First-principles data

- LiSr2AsO (space group P4/mmm): B1WC theoretical E_gap 0.67 eV
- Ca5TeSe4 (space group Immm): PET-MAD-S 1.6 (machine-learned potential) atomic volume 27.5 Å³/atom
- Nb₈Ag (space group I4/mmm, no. 139): PET-OMat-S (machine-learned potential) elastic modulus C44 33.71 GPa, Poisson's ratio (Hill) 0.394, longitudinal sound speed in the polycrystalline material 4.973 km s⁻¹, vt (polycrystal) 2.078 km s⁻¹, Debye temperature ΘD from the average sound velocity 265.6 K
- TiSi₃C₄ (space group Amm2, no. 38): GFN1-xTB (tight binding) incompressibility 183 GPa